First-principles data

K2CrSbF6 in R-3m was studied in r²SCAN+U, where its density equals 3.34 g/cm³ and its energy above competing phases equals 304 meV/atom. V₄C₂N in #62 was studied in r2SCAN meta-GGA, where its volume equals 9.8 Å³ per atom. LaPdAuSn₂ in #129 was studied in r2SCAN meta-GGA, where its volume equals 23.4 Å³ per atom. Within r²SCAN+U, K₂NiF₅ in #71 is found to have a computed least direct gap of 1.67 eV. Within r²SCAN+rVV10, Pb₂ZnMoO₆ in #8 is found to have a volume of 13.3 Å³ per atom. Within r2SCAN meta-GGA, K₃NiO₂ in #136 is found to have an energy of formation of -1.17 eV per atom. Within r²SCAN+rVV10, K₃₅F₃₉ in #2 is found to have a bulk modulus of 23 GPa. Within DFT (PBE), TaAs₂ (tantalum diarsenide) in #12 is found to have a net moment of 0.00 μB per atom. Ti₈Co₁₆Ga₃Ge₄C₂ in #166 was studied in r2SCAN meta-GGA, where its largest atomic moment equals 1.22 μB, its magnetisation equals 0.45 T, its size of the spin polarisation at Fermi level equals 100 % and its lead of parallel spins over the best other order equals 114 meV per magnetic atom. NdOs2Si2 in I4/mmm was studied in r2SCAN meta-GGA, where its volume equals 17.4 Å³ per atom. MnFeCoSi in F-43m (double counting: fixed, kelvin: 600) was studied in PBEsol+DMFT at 600 K with a fixed double counting, paramagnetic, where its paramagnet's gap by DMFT equals 0.0 eV, its paramagnet's largest lasting local moment along one axis by DMFT equals 3.0 μB and its largest instantaneous local moment along one axis by DMFT equals 3.30 μB. ThSnI₆ in #163 was studied in r2SCAN meta-GGA, where its volume equals 45.3 Å³ per atom. LiVS2 in R-3m was studied in r2SCAN meta-GGA, where its energy above competing phases equals 14 meV/atom. Within HSE06 hybrid DFT, Zn2TeCl2 in I-4m2 is found to have a computed least direct gap of 2.63 eV. RbGeBr₃ (rubidium germanium bromide) in #33 was studied in HSE06 hybrid DFT, where its computed band gap equals 2.83 eV. Measurements on RbGeBr3 (perovskite) find a band gap of 2.74 eV. Within r²SCAN+U, Ce₂Yb₇O₁₀ in #10 (remark: the magnetic order is undecided) is found to have a largest atomic moment of 0.93 μB, a magnetisation of 0.07 T, a size of the spin polarisation at Fermi level of 74 % and a lead of parallel spins over the best other order of 3 meV per magnetic atom.